Simulation summary

| Compound | Space group | Method | Result |
|---|---|---|---|
| TiPd<sub>2</sub>In<sub>2</sub> | Pmmn | r2SCAN | mean Bader basin volume (Ti) 11.5 Å³; mean Bader basin volume (Pd) 21.3 Å³; mean Bader basin volume (In) 20.6 Å³ |
| KB<sub>3</sub>SeO<sub>7</sub> | P2<sub>1</sub>/c | r2SCAN | mean Bader basin volume (K) 20.0 Å³; mean Bader basin volume (B) 1.5 Å³; mean Bader basin volume (Se) 17.5 Å³; mean Bader basin volume (O) 17.1 Å³ |
| Ti2Fe2Zn | Immm | r2SCAN | mean Bader basin volume (Ti) 11.2 Å³; mean Bader basin volume (Fe) 16.8 Å³; mean Bader basin volume (Zn) 15.3 Å³ |
| Sc<sub>2</sub>Zr<sub>2</sub>BiAs | I4mm | r2SCAN | mean Bader basin volume (Sc) 13.1 Å³; mean Bader basin volume (Zr) 19.3 Å³; mean Bader basin volume (Bi) 36.9 Å³; mean Bader basin volume (As) 30.5 Å³ |
| ordered Ba<sub>0.5</sub>Ca<sub>0.5</sub>Ga<sub>2</sub> | Immm | r2SCAN | mean Bader basin volume (Ba) 27.8 Å³; mean Bader basin volume (Ca) 17.0 Å³; mean Bader basin volume (Ga) 28.1 Å³ |
| TlCuSnCl6 | P-31c | r²SCAN+rVV10 | mean Bader basin volume (Tl) 33.0 Å³; mean Bader basin volume (Cu) 12.0 Å³; mean Bader basin volume (Sn) 12.8 Å³; mean Bader basin volume (Cl) 30.5 Å³ |
| hexavanadium tridecaoxide | C2/m | r²SCAN+U | mean Bader basin volume (V) 6.9 Å³; mean Bader basin volume (O) 13.3 Å³ |
| Sc2Pd3Zn4 | C2/m | r2SCAN | mean Bader basin volume (Sc) 10.4 Å³; mean Bader basin volume (Pd) 19.7 Å³; mean Bader basin volume (Zn) 15.0 Å³ |
| Ca<sub>4</sub>Mg<sub>3</sub>Al | P4/mmm | r2SCAN | mean Bader basin volume (Ca) 17.5 Å³; mean Bader basin volume (Mg) 41.6 Å³; mean Bader basin volume (Al) 43.2 Å³ |
| NaAl(CO3)(OH)2 | Imma | r2SCAN | mean Bader basin volume (Na) 9.0 Å³; mean Bader basin volume (Al) 3.1 Å³; mean Bader basin volume (H) 1.6 Å³; mean Bader basin volume (C) 3.2 Å³; mean Bader basin volume (O) 15.6 Å³ |
| Pd<sub>4</sub>PtCu | P2/m | r2SCAN | mean Bader basin volume (Pd) 14.8 Å³; mean Bader basin volume (Pt) 16.9 Å³; mean Bader basin volume (Cu) 11.0 Å³ |
| Zr5Pd | Cmmm | r2SCAN | mean Bader basin volume (Zr) 20.5 Å³; mean Bader basin volume (Pd) 26.0 Å³ |